{"formula": "MgAu(100) [Pm-3m]/AlGaN2(010) [Pmc2_1] [wurtzite (10-10)]", "xc": "r2SCAN+rVV10", "shortest distance across [Å]": 2.30, "interface dipole [eV]": -0.830}
{"formula": "Fm-3m Pt(100) on Pa-3 RuSe2(100)", "xc": "r2SCAN+rVV10", "shortest distance across [Å]": 2.31, "interface dipole [eV]": 1.08}
{"formula": "Fd-3m TiW(110) [bcc (110)] on F-43m BP(110)", "xc": "r2SCAN+rVV10", "shortest distance across [Å]": 2.25, "interface dipole [eV]": -0.446}
{"formula": "Ag(100) [Fm-3m]/MnO2(100) [P4_2/mnm]", "xc": "r2SCAN+rVV10", "shortest distance across [Å]": 2.20, "interface dipole [eV]": -2.97}
{"formula": "YPt2(110) [Fd-3m]/Li3Sb(110) [Fm-3m], fit 3", "xc": "r2SCAN+rVV10", "shortest distance across [Å]": 2.52, "interface dipole [eV]": 0.247}
{"formula": "Ir(100) [Fm-3m]/C(100) [Fd-3m]", "xc": "r2SCAN+rVV10", "shortest distance across [Å]": 1.92}
{"formula": "Ti3AlC2(0001) [P6_3/mmc]/AlGaN2(010) [Pmc2_1] [wurtzite (10-10)]", "xc": "r2SCAN+rVV10", "shortest distance across [Å]": 2.04, "interface dipole [eV]": 0.782}
{"formula": "P4/mmm MnAl(001) on Fm-3m CaS(100)", "xc": "r2SCAN+rVV10", "shortest distance across [Å]": 2.65, "interface dipole [eV]": 2.13}
{"formula": "FeNi3(100) [Pm-3m]/KI(100) [Fm-3m]", "xc": "r2SCAN+rVV10", "shortest distance across [Å]": 2.99, "interface dipole [eV]": 2.35}
{"formula": "BAs(110) [F-43m]/AlAsO4(01-12) [P3_121]", "xc": "r2SCAN+rVV10", "shortest distance across [Å]": 1.45}
{"formula": "Ti2O(10-10) [P-3m1]/BaSnO3(100) [Pm-3m]", "xc": "r2SCAN+rVV10", "shortest distance across [Å]": 1.85, "interface dipole [eV]": -0.228}
{"formula": "P42/mnm MoO2(101) on Pmc21 AlGaN2(100) [wurtzite (11-20)]", "xc": "r2SCAN+rVV10", "shortest distance across [Å]": 1.77, "interface dipole [eV]": -0.442}